With hybrid DFT (HSE06), we obtain for cubic PdHfGe in F$\bar{4}$3m a calculated smallest valence-to-conduction band separation at the same k-point of 2.03 eV.
Calculations on tetragonal Bi$_{2}$YO$_{4}$I in P4/mmm with hybrid DFT (HSE06) yield a calculated smallest valence-to-conduction band separation at the same k-point of 2.76 eV.
With r²SCAN+rVV10, we obtain for orthorhombic potassium difluorodioxoiodate in Pca2$_{1}$ a calculated smallest valence-to-conduction band separation at the same k-point of 3.93 eV.
With hybrid DFT (HSE06), we obtain for monoclinic AlICl$_{6}$ in C2 a calculated smallest valence-to-conduction band separation at the same k-point of 3.52 eV.
With hybrid DFT (HSE06), we obtain for monoclinic InCsS$_{2}$ in C2/c a calculated smallest valence-to-conduction band separation at the same k-point of 3.53 eV.
With hybrid DFT (HSE06), we obtain for hexagonal HgXe$_{3}$ in P6$_{3}$/mmc a calculated smallest valence-to-conduction band separation at the same k-point of 5.37 eV.
Calculations on hexagonal ZnRb$_{6}$S$_{4}$ in P6$_{3}$mc with hybrid DFT (HSE06) yield a calculated smallest valence-to-conduction band separation at the same k-point of 2.75 eV.
Calculations on rhombohedral Ge$_{3}$Te$_{2}$Br$_{2}$ in R$\bar{3}$m with hybrid DFT (HSE06) yield a calculated smallest valence-to-conduction band separation at the same k-point of 1.28 eV.